Simulation summary

In2Al2P3Sb (space group Cmm2), Cmm2 order / HSE06@PBE / computed bandgap energy: 1.01 eV